Simulation summary

Calculations on tetragonal BaIrPdGa2 (P4/nmm, #129) with r2SCAN yield an Ir NQCC (absolute value) of 240 MHz and a highest Ir NQR frequency of 120 MHz. Calculations on monoclinic C8H12HgN2S2 (C2/c, #15) with r²SCAN+rVV10 yield a Hg NQCC (absolute value) of 366 MHz and a highest Hg NQR frequency of 194 MHz. Calculations on RbCeHgTe3 (Cmcm) with r²SCAN+rVV10 yield a Hg NQCC (absolute value) of 130 MHz and a highest Hg NQR frequency of 66.9 MHz. Calculations on orthorhombic BaSrAl (Cmcm, #63) with r2SCAN yield a Sr NQCC (absolute value) of 16.5 MHz, a highest Sr NQR frequency of 2.75 MHz, an electric field gradient (EFG) Vzz at aluminum nuclei of -1.47 ×10²¹ V/m², an EFG asymmetry (Al) of 0.14, an Al NQCC (absolute value) of 5.20 MHz and a highest Al NQR frequency of 1.55 MHz. With r2SCAN, we obtain for tetragonal Ca5In2Sb (I4/mcm, #140) a Sb NQCC (absolute value) of 39.9 MHz and a highest Sb NQR frequency of 12.0 MHz. Calculations on tetragonal LaAuAsF (P4/nmm, #129) with r2SCAN yield an Au NQCC (absolute value) of 3.00 MHz and a highest Au NQR frequency of 1.50 MHz. Calculations on trigonal K6HgO2 (P-31m, #162) with r²SCAN+rVV10 yield a Hg NQCC (absolute value) of 123 MHz and a highest Hg NQR frequency of 61.3 MHz. With r2SCAN, we obtain for hexagonal TiAuSn (P6_3mc, #186) an Au NQCC (absolute value) of 79.4 MHz and a highest Au NQR frequency of 40.1 MHz. With r²SCAN+rVV10, we obtain for triclinic Na2BiAuCl6 (P1, #1) an Au NQCC (absolute value) of 461 MHz and a highest Au NQR frequency of 233 MHz. With r2SCAN, we obtain for rhombohedral La2Pt15Au2 (R-3m, #166) an Au NQCC (absolute value) of 200 MHz and a highest Au NQR frequency of 99.8 MHz. Calculations on hexagonal V2Ru3Ir3 (P-6m2, #187) with r2SCAN yield an Ir NQCC (absolute value) of 83.0 MHz and a highest Ir NQR frequency of 41.8 MHz. With r2SCAN, we obtain for monoclinic Ca2Ir2Si2B (C2/m, #12) an Ir NQCC (absolute value) of 124 MHz and a highest Ir NQR frequency of 70.7 MHz. With r2SCAN, we obtain for Zr3IrAu2Al3 (P-62m) an Ir NQCC (absolute value) of 263 MHz, a highest Ir NQR frequency of 131 MHz, an electric field gradient (EFG) Vzz at gold nuclei of -8.73 ×10²¹ V/m², an EFG asymmetry (Au) of 0.00, an Au NQCC (absolute value) of 116 MHz and a highest Au NQR frequency of 57.8 MHz. With r2SCAN, we obtain for Ba2Pt4AuGe3 (P-4m2) an Au NQCC (absolute value) of 106 MHz and a highest Au NQR frequency of 53.0 MHz. Calculations on orthorhombic CsCeAuTe3 (Cmcm, #63) with r²SCAN+rVV10 yield an Au NQCC (absolute value) of 68.9 MHz and a highest Au NQR frequency of 34.6 MHz. With r²SCAN+rVV10, we obtain for monoclinic SrAuSbSe3 (P2_1/m, #11) an Au NQCC (absolute value) of 400 MHz and a highest Au NQR frequency of 203 MHz. Calculations on BaOs2O8 (C2/m) with r²SCAN+rVV10 yield an Os NQCC (absolute value) of 225 MHz and a highest Os NQR frequency of 124 MHz. With r2SCAN, we obtain for NaHgBF4 (C2/m) a Hg NQCC (absolute value) of 122 MHz, a highest Hg NQR frequency of 61.2 MHz, an electric field gradient (EFG) Vzz at boron nuclei of 0.22 ×10²¹ V/m², a B NQCC (absolute value) of 0.220 MHz and a highest B NQR frequency of 0.121 MHz. Calculations on monoclinic Sr2InGa (P2_1/m, #11) with r2SCAN yield a Ga NQCC (absolute value) of 29.2 MHz and a highest Ga NQR frequency of 14.7 MHz. With r2SCAN, we obtain for Ba3Au4In4 (I-43m) an Au NQCC (absolute value) of 119 MHz and a highest Au NQR frequency of 59.4 MHz. Calculations on BaAu2SnBi (I-4m2) with r²SCAN+rVV10 yield an Au NQCC (absolute value) of 198 MHz and a highest Au NQR frequency of 99.1 MHz. With r²SCAN+rVV10, we obtain for triclinic RbAuI6 (P-1, #2) an Au NQCC (absolute value) of 173 MHz and a highest Au NQR frequency of 91.2 MHz. Calculations on tetragonal LuAu2 (I4/mmm, #139) with r2SCAN yield an Au NQCC (absolute value) of 180 MHz and a highest Au NQR frequency of 90.2 MHz. Calculations on trigonal La3Cu2Au (P-3m1, #164) with r2SCAN yield an Au NQCC (absolute value) of 14.7 MHz and a highest Au NQR frequency of 7.35 MHz.